Computed values

Tl5ScS4 (C2/m) by r²SCAN+rVV10 -> mean Bader basin volume (Tl) 30.6 Å³, mean Bader basin volume (Sc) 10.5 Å³, mean Bader basin volume (S) 26.7 Å³
Sc4NiRh2Pd (R-3m) by r2SCAN -> mean Bader basin volume (Sc) 10.5 Å³, mean Bader basin volume (Ni) 19.3 Å³, mean Bader basin volume (Rh) 24.7 Å³, mean Bader basin volume (Pd) 22.8 Å³
Sc-Mg-Pt-In compound Sc₂MgPt₄In (P4/mmm, No. 123) by r2SCAN -> mean Bader basin volume (Sc) 9.8 Å³, mean Bader basin volume (Mg) 5.3 Å³, mean Bader basin volume (Pt) 24.1 Å³, mean Bader basin volume (In) 15.3 Å³
C11H15CrN2O10 (C2/c) by r²SCAN+rVV10 -> mean Bader basin volume (N) 11.9 Å³, mean Bader basin volume (H) 4.5 Å³, mean Bader basin volume (Cr) 7.9 Å³, mean Bader basin volume (C) 7.7 Å³, mean Bader basin volume (O) 16.1 Å³
Ni-Pd-Pt compound Ni₁₄PdPt (Amm2, No. 38) by r2SCAN -> mean Bader basin volume (Ni) 10.8 Å³, mean Bader basin volume (Pd) 13.9 Å³, mean Bader basin volume (Pt) 16.0 Å³
barium yttrium tungsten oxide (Ba₂YWO₆) (C2/m, No. 12) by r²SCAN+U -> mean Bader basin volume (Ba) 22.8 Å³, mean Bader basin volume (Y) 11.8 Å³, mean Bader basin volume (W) 9.5 Å³, mean Bader basin volume (O) 13.8 Å³
Rb2Tc3Se6 (C2/c) by r²SCAN+rVV10 -> mean Bader basin volume (Rb) 26.6 Å³, mean Bader basin volume (Tc) 13.6 Å³, mean Bader basin volume (Se) 30.2 Å³
barium neodymium indium oxide (BaNdInO₄) (P2₁/c, No. 14) by r2SCAN -> mean Bader basin volume (Ba) 24.3 Å³, mean Bader basin volume (Nd) 17.3 Å³, mean Bader basin volume (In) 11.3 Å³, mean Bader basin volume (O) 14.8 Å³